| Formula | Case | Functional | Remark | Result |
|---|---|---|---|---|
| amorphous SiO2 containing one OH for every six silicon atoms (simulated as Si36O75H6) | one Cl2 molecule, lowest-energy interstitial site of one cell, centre 3.03 Å from the nearest pristine host atom, shortest contact with the host Cl···H 2.29 Å, static configuration | r²SCAN+rVV10 | the glass is a bond-switching model | harmonic wavenumber of the guest with the glass held still (highest mode) 510 cm-1; harmonic wavenumber of the guest with the glass held still (2nd highest mode) 140 cm-1; harmonic wavenumber of the guest with the glass held still (3rd highest mode) 120 cm-1; harmonic wavenumber of the guest with the glass held still (4th highest mode) 90 cm-1; harmonic wavenumber of the guest with the glass held still (5th highest mode) 70 cm-1; harmonic wavenumber of the guest with the glass held still (6th highest mode) 50 cm-1 |
| amorphous CaMgSi2O6 | one triplet O2 molecule, at one cell's bottleneck, in a ring of 2 Ca, 1 Mg, 3 Si and 6 O atoms, centred 1.74 Å from the nearest atom of the undisturbed glass, closest contact O to O 2.30 Å, at the transition state | r²SCAN+rVV10 | a learned potential made the glass; bonds of the glass change; the search can miss sites where the gas takes an electron or reacts; a lower path may be missing | harmonic wavenumber of the guest with the glass held still (highest mode) 1440 cm-1; harmonic wavenumber of the guest with the glass held still (2nd highest mode) 340 cm-1; harmonic wavenumber of the guest with the glass held still (3rd highest mode) 320 cm-1; harmonic wavenumber of the guest with the glass held still (4th highest mode) 210 cm-1; harmonic wavenumber of the guest with the glass held still (5th highest mode) 170 cm-1 |
| amorphous InGaZnO4 | one Ne atom, at one cell's lowest site, centred 2.39 Å from the nearest atom of the undisturbed glass, closest contact Ne to Zn 2.47 Å, at rest | r²SCAN+rVV10 | a learned potential made the glass | harmonic wavenumber of the guest with the glass held still (highest mode) 230 cm-1; harmonic wavenumber of the guest with the glass held still (2nd highest mode) 200 cm-1; harmonic wavenumber of the guest with the glass held still (3rd highest mode) 100 cm-1 |
| amorphous SiOCN with 11% H (modelled as Si40O40N18C10H14) | one Ne atom, at one cell's bottleneck, in a ring of 8 Si, 2 C, 1 N and 5 O atoms, centred 2.07 Å from the nearest atom of the undisturbed glass, closest contact Ne to H 2.28 Å, at the transition state | r²SCAN+rVV10 | the glass is a bond-switching model | harmonic wavenumber of the guest with the glass held still (highest mode) 250 cm-1; harmonic wavenumber of the guest with the glass held still (2nd highest mode) 110 cm-1 |
| a-Y2Si2O7 | one H2O molecule, lowest-energy interstitial site of one cell, centre 2.37 Å from the nearest pristine host atom, shortest contact with the host H···O 1.75 Å, static configuration | r²SCAN+rVV10 | a learned potential made the glass; for the intact gas, which may also react with the glass | harmonic wavenumber of the guest with the glass held still (7th highest mode) 390 cm-1; harmonic wavenumber of the guest with the glass held still (8th highest mode) 250 cm-1; harmonic wavenumber of the guest with the glass held still (9th highest mode) 160 cm-1 |
| borosilicate glass with four B to 15 Si (modelled as Si30B8O72) | one NH3 molecule, at one cell's lowest site, centred 2.13 Å from the nearest atom of the undisturbed glass, closest contact N to B 1.64 Å, at rest | r²SCAN+rVV10 | the glass is a bond-switching model | harmonic wavenumber of the guest with the glass held still (highest mode) 3510 cm-1; harmonic wavenumber of the guest with the glass held still (2nd highest mode) 3460 cm-1; harmonic wavenumber of the guest with the glass held still (3rd highest mode) 3370 cm-1; harmonic wavenumber of the guest with the glass held still (4th highest mode) 1640 cm-1; harmonic wavenumber of the guest with the glass held still (5th highest mode) 1620 cm-1; harmonic wavenumber of the guest with the glass held still (6th highest mode) 1380 cm-1 |
| a-Ga2O3 | one Ar atom, lowest-energy interstitial site of one cell, centre 2.26 Å from the nearest pristine host atom, shortest contact with the host Ar···O 2.68 Å, static configuration | r²SCAN+rVV10 | a learned potential made the glass; bonds of the glass change | harmonic wavenumber of the guest with the glass held still (highest mode) 220 cm-1; harmonic wavenumber of the guest with the glass held still (2nd highest mode) 170 cm-1; harmonic wavenumber of the guest with the glass held still (3rd highest mode) 140 cm-1 |